First-principles data

crystal, system, theory, mean bond length from Ga to the ligand's carboxyl O [Å], number of hydrogen bonds donated to the outer waters, number of hydrogen bonds accepted from the outer waters
aqueous species Ga(C2O4)3³⁻, "octahedral, singlet, ligand bound by 6 carboxyl O; ligand, in any protonation state: oxalate", B3LYP-D4/C-PCM with 12 explicit outer waters, 1.989, 0.00, 11